We ran r2SCAN + T-matrix and Boltzmann transport on an Al_i center in cubic diamond (carbon) (net charge +2, 1 unpaired e⁻, 1E20 defects/cc, free-carrier scattering omitted) (remark: this method missed its lab check on dopants that give free carriers; leaves out scattering by the defect's spin or reorientation) and found that its lattice thermal conductivity at 200 K is 1170 W/(m K), its lattice thermal conductivity at 400 K is 421 W/(m K) and its lattice thermal conductivity at 600 K is 342 W/(m K). When a Ge_Si center in diamond cubic elemental silicon (neutral defects at 1e20 cm⁻³) is calculated with HSE06 (partly with r2SCAN force constants) + T-matrix and Boltzmann transport (remark: the same calculation in r2SCAN missed its lab check), the lattice thermal conductivity at 200 K is 165 W/(m K), the lattice thermal conductivity at 400 K is 81.4 W/(m K) and the lattice thermal conductivity at 600 K is 54.9 W/(m K). When an Y_B center in c-boron monoarsenide (uncharged, Y shifted off its lattice site, akin to an interstitial next to a vacancy, 1E20 defects per cm³) is calculated with HSE06 (partly with r2SCAN force constants) + T-matrix and Boltzmann transport (remark: the same calculation in r2SCAN missed its lab check; from a small supercell, whose images affect the defect strongly), the lattice thermal conductivity at 200 K is 131 W/(m K), the lattice thermal conductivity at 400 K is 82.2 W/(m K) and the lattice thermal conductivity at 600 K is 66.7 W/(m K). We ran PBEsol (partly with r2SCAN force constants) + T-matrix and Boltzmann transport on a Mg_Ge center in zinc-blende GeSi (ordered model, q = -2, n_def = 1×10²⁰ cm⁻³, without phonon-carrier scattering) (remark: the same calculation in r2SCAN missed its lab check on dopants that give free carriers; the change in the bonds probably reaches beyond the atoms calculated; the real, disordered material conducts heat much less well) and found that its lattice thermal conductivity at 200 K is 61.8 W/(m K), its lattice thermal conductivity at 400 K is 35.7 W/(m K) and its lattice thermal conductivity at 600 K is 26.2 W/(m K). We ran r2SCAN + T-matrix and Boltzmann transport on a P_C center in 4H-carborundum (P63mc) (4H polytype, quasicubic carbon site, +1 charge state, defect density 1 × 10²⁰ cm⁻³, without phonon-electron scattering, orientational average) (remark: this method missed its lab check on dopants that give free carriers; the defect's scattering is probably a little low) and found that its lattice thermal conductivity at 200 K is 567 W/(m K), its lattice thermal conductivity at 400 K is 196 W/(m K) and its lattice thermal conductivity at 600 K is 123 W/(m K). We ran r2SCAN + T-matrix and Boltzmann transport on Ge on Zn's site in ZnInGaO4 (R3m) (ordered model, charge +2, no free-carrier scattering, 1e20 defects/cm³, averaged over directions) (remark: this method missed its lab check on dopants that give free carriers; the defect's scattering is probably a little low; the real, disordered material conducts heat much less well) and found that its lattice thermal conductivity at 200 K is 33.8 W/(m K), its lattice thermal conductivity at 400 K is 15.2 W/(m K) and its lattice thermal conductivity at 600 K is 9.93 W/(m K). When an Y_Ge center in diamond-cubic germanium (Fd-3m) (1×10²⁰ cm⁻³ defects in the -1 charge state, Y displaced from the lattice site on relaxation, without phonon–carrier scattering) is calculated with HSE06 (partly with r2SCAN force constants) + T-matrix and Boltzmann transport (remark: the same calculation in r2SCAN missed its lab check on dopants that give free carriers; from a small supercell, whose images affect the defect strongly; rough, as an atom is too loosely held to be harmonic), the lattice thermal conductivity at 200 K is 30.2 W/(m K), the lattice thermal conductivity at 400 K is 19.5 W/(m K) and the lattice thermal conductivity at 600 K is 14.9 W/(m K). We ran PBEsol (partly with r2SCAN force constants) + T-matrix and Boltzmann transport on a Cu_Ga center in β-gallia (oct. Ga site, uncharged, 2 unpaired e⁻, defect conc. 1E20/cm³, direction-averaged) (remark: the same calculation in r2SCAN missed its lab check; leaves out scattering by the defect's spin or reorientation) and found that its lattice thermal conductivity at 200 K is 27.3 W/(m K), its lattice thermal conductivity at 400 K is 11.9 W/(m K) and its lattice thermal conductivity at 600 K is 7.72 W/(m K). We ran HSE06 (partly with r2SCAN force constants) + T-matrix and Boltzmann transport on a Ni_i center in boron nitride (F-43m) (defect conc. 1E20/cm3, q = +2, 2 unpaired e⁻, excl. free-carrier scattering) (remark: the same calculation in r2SCAN missed its lab check on dopants that give free carriers; the defect's scattering is probably a little low; leaves out scattering by the defect's spin or reorientation) and found that its lattice thermal conductivity at 200 K is 432 W/(m K), its lattice thermal conductivity at 400 K is 240 W/(m K) and its lattice thermal conductivity at 600 K is 213 W/(m K). When C on Be's site in wurtzite BeO (P63mc) (charge +2, no free-carrier scattering, 1e20 defects/cm³, averaged over directions) is calculated with PBEsol (partly with r2SCAN force constants) + T-matrix and Boltzmann transport (remark: the same calculation in r2SCAN missed its lab check on dopants that give free carriers; the defect's scattering is probably a little low), the lattice thermal conductivity at 200 K is 347 W/(m K), the lattice thermal conductivity at 400 K is 142 W/(m K) and the lattice thermal conductivity at 600 K is 97.3 W/(m K). When a C_In center in zinc-blende indium(III) phosphide (F-43m) (q = 0, 1 unpaired e⁻, off-site C, n_def = 1 × 10²⁰ cm⁻³) is calculated with PBEsol (partly with r2SCAN force constants) + T-matrix and Boltzmann transport (remark: the same calculation in r2SCAN missed its lab check; leaves out scattering by the defect's spin or reorientation), the lattice thermal conductivity at 200 K is 25.8 W/(m K), the lattice thermal conductivity at 400 K is 14.9 W/(m K) and the lattice thermal conductivity at 600 K is 10.4 W/(m K). We ran PBEsol (partly with r2SCAN force constants) + T-matrix and Boltzmann transport on Ca on Mg's site in MgO (Fm-3m) (neutral, 1e20 defects/cm³) (remark: the same calculation in r2SCAN missed its lab check) and found that its lattice thermal conductivity at 200 K is 74.4 W/(m K), its lattice thermal conductivity at 400 K is 35.4 W/(m K) and its lattice thermal conductivity at 600 K is 22.5 W/(m K). We ran HSE06 (partly with r2SCAN force constants) + T-matrix and Boltzmann transport on a H_i center in β-trisilicon tetranitride (charge state -1, free-carrier scattering neglected, defect concentration 1 × 10²⁰ cm⁻³, directionally averaged) (remark: the same calculation in r2SCAN missed its lab check on dopants that give free carriers; the defect's scattering is probably a little low; this method makes the pure crystal's conductivity far too high) and found that its lattice thermal conductivity at 200 K is 220 W/(m K), its lattice thermal conductivity at 400 K is 103 W/(m K) and its lattice thermal conductivity at 600 K is 67.3 W/(m K). When Ta on Al's site in wurtzite AlN (P63mc) (charge +2, no free-carrier scattering, 1e20 defects/cm³, averaged over directions) is calculated with PBEsol (partly with r2SCAN force constants) + T-matrix and Boltzmann transport (remark: the same calculation in r2SCAN missed its lab check on dopants that give free carriers; the defect's scattering is probably a little low), the lattice thermal conductivity at 200 K is 118 W/(m K), the lattice thermal conductivity at 400 K is 79.8 W/(m K) and the lattice thermal conductivity at 600 K is 60.3 W/(m K). We ran HSE06 (partly with r2SCAN force constants) + T-matrix and Boltzmann transport on a Zn_i center in cubic aluminium arsenide (q = +2, defect density 1×10²⁰ cm⁻³, without phonon-carrier scattering) (remark: the same calculation in r2SCAN missed its lab check on dopants that give free carriers; the defect's scattering is probably a little low) and found that its lattice thermal conductivity at 200 K is 53.0 W/(m K), its lattice thermal conductivity at 400 K is 30.9 W/(m K) and its lattice thermal conductivity at 600 K is 22.5 W/(m K). We ran HSE06 (partly with r2SCAN force constants) + T-matrix and Boltzmann transport on interstitial Cu in alpha-Al2O3 (R-3c) (charge +1, no free-carrier scattering, 1e20 defects/cm³, averaged over directions) (remark: the same calculation in r2SCAN missed its lab check on dopants that give free carriers; the defect's scattering is probably a little low) and found that its lattice thermal conductivity at 200 K is 45.9 W/(m K), its lattice thermal conductivity at 400 K is 21.1 W/(m K) and its lattice thermal conductivity at 600 K is 14.4 W/(m K). When a P_Ga center in gallium(III) antimonide-I (neutral defects at 1e20 cm⁻³) is calculated with r2SCAN + T-matrix and Boltzmann transport (remark: this method missed its lab check; rough, as its electronic state depends on the k-points), the lattice thermal conductivity at 200 K is 15.8 W/(m K), the lattice thermal conductivity at 400 K is 9.71 W/(m K) and the lattice thermal conductivity at 600 K is 7.03 W/(m K). We ran PBEsol (partly with r2SCAN force constants) + T-matrix and Boltzmann transport on a Sn_Ga center in wurtzite gallium(III) nitride (charge state +1, free-carrier scattering neglected, defect concentration 1 × 10²⁰ cm⁻³, directionally averaged) (remark: the same calculation in r2SCAN missed its lab check on dopants that give free carriers; the defect's scattering is probably a little low) and found that its lattice thermal conductivity at 200 K is 230 W/(m K), its lattice thermal conductivity at 400 K is 116 W/(m K) and its lattice thermal conductivity at 600 K is 78.0 W/(m K). We ran r2SCAN + T-matrix and Boltzmann transport on an As_P center in zinc-blende gallium(III) phosphide (neutral defects at 1e20 cm⁻³) (remark: this method missed its lab check) and found that its lattice thermal conductivity at 200 K is 98.6 W/(m K), its lattice thermal conductivity at 400 K is 50.2 W/(m K) and its lattice thermal conductivity at 600 K is 33.3 W/(m K).